Calculated properties

We ran DD-PBE0 on HSE06 geometries on the complex formed by Ga at a substitutional site and Fe in an interstitial position in Si (charge +1, spin 2, about Cs symmetry, nucleus: Si with 4 Si at 2.36 to 2.42 Å and 1 Fe at 2.72 Å, 2.72 Å from the atom with the most spin) and found that its net spin on the atom (in its Voronoi cell) is 0.039 electrons.
When the unimolecular decomposition of SeHF(g) to SeH(g) and F(g) is calculated with CCSD(T)//ωB97X-D3(BJ) (remark: not checked against measurements), the bond dissociation energy at 0 K is 3.27 eV.
We ran r²SCAN on cubic TiN in #225 (compression ∥ [100], all other σij = 0) and found that its transverse strain (along [010], at 0.8% compressive strain) is 0.1 %, its transverse strain (along [010], at 2% compressive strain) is 0.4 %, its transverse strain (along [010], at 4% compressive strain) is 0.8 %, its transverse strain (along [010], at 6% compressive strain) is 1.3 %, its transverse strain (along [010], at 8% compressive strain) is 1.7 % and its transverse strain (along [010], at 10% compressive strain) is 2.3 %.
When polar orthorhombic HfO2 whose cation sites are 6.25% Y and 6.25% Sc, with 3.12% of the O sites vacant to compensate (zero external stress, random alloy modelled by one Hf28Y2Sc2O62 SQS) is calculated with r2SCAN+rVV10, the effective coordination number of Y is 6.5, the mean bond length of Y is 2.272 Å, the effective coordination number of Hf is 6.6, the mean bond length of Hf is 2.125 Å, the effective coordination number of Sc is 6.2 and the mean bond length of Sc is 2.122 Å.
When an O atom (neighbours Zn at 1.95 Å (which has 4 O), In at 2.07 Å (5 O), In at 2.08 Å (4 O); 2.57 Å from the defect) at an O vacancy holding two H (charge 0; as two H on metals; the missing O was bonded to 2 In, 1 Ga and 1 Zn; nearest metals Ga at 1.7 Å, Zn at 2.0 Å, In at 2.2 Å, In at 2.6 Å and Zn at 3.3 Å) in a-InGaZnO4 model prepared by cooling at 3 K/ps is calculated with LAK on r2SCAN geometries (remark: such values missed their lab check; a learned potential made the glass), the quadrupole coupling C_Q of ¹⁷O is 5.73 MHz and the field-gradient asymmetry η is 0.56.
We ran r2SCAN+rVV10 on a surface Si atom (bonded to Si and 4 Ti, and to Si of the adsorbate; 0.2 Å above the adsorbate-free surface's top heavy atom) beside intact adsorbed SiH2(NEt2)2 on clean (001)-oriented C54 TiSi2 surface (adsorbed at an areal density of 0.64/nm²) (remark: the thin slab distorts; the surface is metastable, as it has a lower form; partly dissociated, with a bond stretched by over 18%) and found that its bond length Si-Si is 2.55 Å, its shortest bond length Si-Ti is 2.67 Å, its longest bond length Si-Ti is 2.87 Å and its bond length Si-Si (to the adsorbate) is 2.40 Å.
We ran optB88-vdW//rev-vdW-DF2 on the (1 0 1) facet of orthorhombic Rh2Si in #62 (outer planes as cut: Rh/Rh/Rh/Si at depths of 0.0/0.2/0.4/0.7 Å, number 1 by rising energy of 2 such terminations, which differ deeper down, axes: 5.5 × 3.9 × 7.4 Å) (remark: not checked against measurements) and found that its work function is 4.9 eV.
We ran ωB97M-V/SMD//B3LYP-D4 on the first transition state in the aqueous cleavage of the Ge-Si bond of Ge(OH)2F-SiH3 (a cluster model of SiGe) by F⁻ (3 further explicit waters, etchant at 1 mol/L, associative path; at this point: Ge-F forms) and found that its Ge-Si Wiberg bond order (bond to the leaving group) is 0.90, its intrinsic atomic orbital charge on the central Ge is 1.37 e, its intrinsic atomic orbital charge on the leaving Si is 0.42 e and its Ge-F Wiberg bond order (forming bond) is 0.16.
When chlorine interstitial defect in a-In-Zn-O, In/Zn = 1/3 (at a site where it rests at charge -1 as a chloride ion, with Cl bonded to Zn at 2.37 Å, Zn at 2.56 Å, Zn at 2.73 Å, Zn at 2.74 Å, Zn at 2.79 Å, Zn at 2.84 Å, Fermi level at the conduction band minimum, against ½Cl2) is calculated with r²SCAN (remark: a learned potential made the glass; not checked against measurements; one site in one model; includes a lasting rearrangement of the glass), the formation energy (charge -1) is -0.07 eV.
We ran r²SCAN on a freestanding 1.53-nm-thick (111)-oriented thin film of cubic CoSi2 in #225 (slab of 15 atomic planes cleaved to leave Si 0.77 Å above the underlying Co plane on each face, conduction along [1-21] at 300 K) (remark: not checked against measurements) and found that its ballistic conductance per width (Fermi level shifted by -0.2 eV) is 16.6 G₀/nm, its ballistic conductance per width (Fermi level shifted by -0.1 eV) is 15.8 G₀/nm, its ballistic conductance per width (Fermi level shifted by +0.1 eV) is 15.2 G₀/nm and its ballistic conductance per width (Fermi level shifted by +0.2 eV) is 13.5 G₀/nm.
We ran HSE06+rVV10 on r2SCAN+rVV10 geometries on isolated Mo atom on substrate-free 1H-MoS2 single layer with a same-side S vacancy pair on nearest-neighbour sites of the upper face (remark: the same calculation in r2SCAN+rVV10 missed its lab check) and found that its binding energy (at its deepest site, against the free atom, positive if bound) is 4.23 eV, its energy relative to the free atom (at the transition state for passing through) is -1.63 eV, its energy relative to an adatom on the pristine sheet (at its deepest site) is -3.02 eV and its energy relative to an adatom on the pristine sheet (at the transition state for passing through) is -0.42 eV.
When a Co monomer on bare GaN(10-10) is calculated with r2SCAN+rVV10 (remark: this method missed its lab check on barriers; functionals disagree on its spin), the hopping diffusion barrier in the second easiest direction is 1.271 eV.
We ran r2SCAN+rVV10 on a freestanding (110)-oriented rutile TiO2 (P42/mnm) film 4 cation layers thick (double-sided adsorption, 2 NH3 per side per (2×1) cell of 38 Å²) (remark: not checked against measurements) and found that its surface stress along the cell's 5.90 Å edge (positive if tensile) is 0.05 N/m, its surface stress perpendicular to the cell's 5.90 Å edge (positive if tensile) is 0.87 N/m and its magnitude of the shear surface stress along the cell's 5.90 Å edge is 0.01 N/m.
We ran ωB97M-V//ωB97X-D3(BJ) on gaseous SnH2(PH3) (name: dihydrido(phosphine)tin) and found that its Sn 5p share of the orbital emptied by vertical ionization is 55 %, its Sn 5s share of the orbital emptied by vertical ionization is 24 %, its H 1s share of the orbital emptied by vertical ionization is 18 % and its root-mean-square radius of the orbital emptied by vertical ionization is 1.8 Å.
We ran harmonic transition-state theory on optB88-vdW//rev-vdW-DF2 on the decomposition of adsorbed SiCl3N(C(CH3)(NCH3))(CH3) to adsorbed Me-amd and SiCl3 on Ni-terminated δ-phase Ni2Si(100) (lattice parameters b < a < c) (Me-amd: N,N'-dimethylacetamidinate) (remark: the same calculation in rev-vdW-DF2 missed its lab check on barriers; a lower, chelated state may have been missed; DFT didn't follow the whole path; further bonds break past the saddle) and found that its log10 of the forward rate constant in s⁻¹ (200 °C) is 7.8, its log10 of the forward rate constant in s⁻¹ (300 °C) is 8.5 and its log10 of the forward rate constant in s⁻¹ (400 °C) is 9.0.
We ran CCSD(T)//PBE0-D3(BJ) on the gas-phase reaction MoCpH(CO)3 → MoCpH(CO)2 + CO (remark: a ground state's spin is unsure) and found that its bond dissociation enthalpy at 298 K is 208.8 kJ/mol.
We ran rev-vdW-DF2 on the reaction HCOOH* → HCOO* + H* on Rh(111) precovered with 1.9 (Cp) per nm² (1.57 nm² cell) (remark: this method missed its lab check on clean surfaces' barriers; any barrier to entering the layer is left out) and found that its energy of the transition state relative to the gas-phase reactant is -0.46 eV.
When an O atom (bonded to 2 In, 1 Ga and 1 Zn; to 3 In and 1 Ga without the defect; 2.42 Å from the defect) at an O vacancy (charge +2; the missing O was bonded to 2 In and 2 Ga; nearest metals Ga at 2.2 Å, In at 2.3 Å, In at 2.5 Å, Ga at 2.8 Å and Zn at 3.3 Å) in amorphous phase of In-Ga-Zn-O with 4:1:1 cation stoichiometry is calculated with LAK on r2SCAN geometries (remark: such values missed their lab check; a learned potential made the glass; includes a lasting rearrangement of the glass), the quadrupole coupling C_Q of ¹⁷O is 2.48 MHz.
When a Ti-on-Zn substitution in ZnO (net charge +2 e) is calculated with r²SCAN (remark: such values missed their lab check, which had only other elements), the initial-state Zn 2p binding-energy shift from the perfect crystal (mean over 11 atoms 3.3 Å from the defect's centre) is 1.07 eV.
We ran CCSD(T)//ωB97X-D3(BJ) on neutral loss of NH2 on electron ionization of gaseous In(NH2)2 (products: In(NH2)⁺ + NH2 + 2 e⁻) (remark: not checked against measurements) and found that its thermochemical threshold energy at 0 K is 9.09 eV.
When Zr–N bond cleavage in Zr(OH)3-NHZr(OH)3 (a cluster model of an oxidized zirconium nitride surface) by HCl in aqueous solution (1 M pre-complexed etchant, +3 explicit H2O, new metal-ligand bond forms first) is calculated with LC-ωPBE-D3(BJ)/SMD//B3LYP-D4 (remark: this method missed its lab check; includes the metal's uptake of water; the metal may hold too few waters; forms with a further bridge, which can be much lower, were left out), the Gibbs energy of the reactant complex relative to the separated reactants (25 °C) is -173.7 kJ/mol, the Gibbs energy of the first transition state relative to the separated reactants (Zr-Cl forms, 25 °C) is -148.0 kJ/mol, the Gibbs energy of the intermediate relative to the separated reactants (with the bond whole and a new group other than water on the metal, 25 °C) is -188.2 kJ/mol and the Gibbs energy of the product complex relative to the separated reactants (25 °C) is -234.5 kJ/mol.
When gaseous GaMe(OEt)⁻ (singlet, anion of: ethoxo(methyl)gallium) is calculated with ωB97X-D3(BJ), the Ga-C distance (center to ligand) is 2.076 Å, the Ga-O distance is 1.922 Å and the C-Ga-O angle is 93 degrees.
We ran r2SCAN on HSE06 geometries on an As-on-Si substitution in quartz (SiO2) in #154 (charge 0, spin 1/2, about C2 symmetry, nucleus: Si with 4 O at 1.61 to 1.63 Å, 3.13 Å from the atom with the most spin, mean of 2 alike) (remark: this charge is never the stable one) and found that its net spin on the atom (in its Voronoi cell) is 0.001 electrons.
We ran RPBE on r2SCAN+rVV10 geometries on Fe (single atom) / free-standing pristine 1L 1T-HfS2 (remark: the same calculation in r2SCAN+rVV10 missed its lab check; may not be converged) and found that its energy relative to the free atom (at the transition state for passing through) is -0.26 eV.